## CoCN2 (R-3m)
PET-OMat-S (machine-learned potential) results
E_form: 0.20 eV atom⁻¹

## RhWZr2 (#123)
PBEsol results
E_form: -0.36 eV atom⁻¹

## AsCdGaSe (#160)
mBEEF results
E_form: -0.50 eV atom⁻¹

## AgAuSe2 (#12)
r2SCAN results
remark: without LO-TO splitting
ω_max(Γ): 216 1/cm

## Ti2TaAlC2 (P3m1)
MACE-MPA-0 (machine-learned potential) results
atomic volume: 12.9 Å3/atom

## Li2NaS4Ta (#111)
r2SCAN+D3(BJ) results
remark: without LO-TO splitting
ω_max(Γ): 465 1/cm

## CoCu3NiTa (#160)
PBEsol results
polycrystalline P-wave velocity: 5.310 km/s
polycrystalline transverse sound velocity: 2.620 km/s
θ_D from elastic constants: 383.2 K

## TaAu (P4/nmm), 2 + 2 superlattice
r2SCAN results
calculated density: 17.91 g/cm^3
average nearest-neighbor distance: 2.825 Å
cell parameter a: 3.415 Å
c: 6.011 Å
Ta–neighbour distance averaged over the 8 closest atoms: 2.852 Å
Au–neighbour distance averaged over the 8 closest atoms: 2.837 Å

## Ge5SSe2Te2 (R3m)
r2SCAN results
remark: doubtful: it relaxed to a cell whose proportions differ from the given one's by over 8%
lowest zone-center optical phonon frequency (negative if imaginary): 33.73 1/cm
relative permittivity ε_r (electronic contribution, averaged over directions): 23.41
long-wavelength refractive index n_∞ averaged over polarisation directions: 4.838

## CoIn2Sc3 (#123), -1.2% equibiaxial strain in (110)
PBEsol results
strain perpendicular to the (110) plane: 0.883 %

## PbSi3Ge4 (Pm)
HSEsol results
calculated smallest direct gap: 0.690 eV

## TiTaNbIr (F-43m), -1.5% biaxial strain in the (001) plane, other dimensions held
PBEsol results
remark: without LO-TO splitting
ω_max(Γ): 274 1/cm

## half-Heusler CaLiP
GW (G₀W₀@HSE06) results
calculated band-gap energy: 3.17 eV

## BaO6TeW (#143)
PBEsol results
bulk modulus K: 50 GPa

## CN2Nb2V (#38)
LAK results
calculated band-gap energy: 0.00 eV

## CGaMn4 (#97)
LDA results
remark: not the ground state; doubtful
DOS within ~0.2 eV of E_F: 0.949 states/eV per atom